First-principles data

[r2SCAN+rVV10//rev-vdW-DF2] cyclo[CCCCCH(O)CH] adsorbed on Mo(110) (remark: the same calculation in rev-vdW-DF2 missed its lab check): formation energy relative to H2O(g), CH4(g) and H2(g) = 7.05 eV
[RPBE//rev-vdW-DF2] IrF adsorbed on H-precovered Ir(211) with 5.5 H atoms per nm², 1.09 nm² surface supercell (remark: the same calculation in rev-vdW-DF2 missed its lab check on clean surfaces): formation energy (reference species: Ir(s), HF(g), H2(g)) = 0.49 eV, coverage-induced change in adsorption energy from the clean surface (positive if weaker) = 0.65 eV
[rev-vdW-DF2] CH3C(O)CHC(CH2)O adsorbed on the Ru(10-11) surface (remark: this method missed its lab check): formation energy relative to CH4(g), H2O(g) and H2(g) = 3.07 eV
[HSE06 (relaxed in HSE06)] N on O's site in amorphous InGaZnO4 (cooled at 3 K/ps), at an O site originally bonded to Ga at 1.89 Å, Ga at 1.89 Å, Ga at 1.92 Å, Fermi level at the conduction band minimum, against ½N2 and ½O2 (remark: a learned potential made the glass; not checked against measurements, and a related check on crystals missed; one site in one model): energy of formation for charge state -1 = 3.46 eV
[rev-vdW-DF2] Rh(hfac) adsorbed on Rh(111), hfac: hexafluoroacetylacetonate (remark: this method missed its lab check): formation energy relative to Rh(s), H2O(g), CH4(g), HF(g) and H2(g) = 9.75 eV
[r2SCAN+rVV10//rev-vdW-DF2] H* on N-precovered, Si-terminated tetragonal MoSi2(112) (9.7 N/nm²), 1.24 nm² surface supercell (remark: the same calculation in rev-vdW-DF2 missed its lab check on clean surfaces; the surface itself rearranges; the layer rearranges into a lower form than its reference; may include a further rebuilding of the surface): E_form (ref. H2(g)) = -0.66 eV, coverage-induced change in adsorption energy from the clean surface (positive if weaker) = -0.03 eV
[rev-vdW-DF2] atomic boron adsorbed on Si-terminated NbSi2(10-12) (remark: this method missed its lab check): ΔE_form (ref. BH3(g) and H2(g)) = -1.17 eV
[HSE06] fluorine substituting for oxygen in amorphous indium zinc oxide with In:Zn = 2:1, O position with first-shell In at 2.04, 2.05, 2.11 Å in the undefected host, EF at the CB minimum, (1/2)F2 and (1/2)O2 as energy references (remark: a learned potential made the glass; not checked against measurements; one site in one model; the ion has left its site, so it's more like an interstitial near a neutral vacancy): energy of formation for charge state -1 = 0.54 eV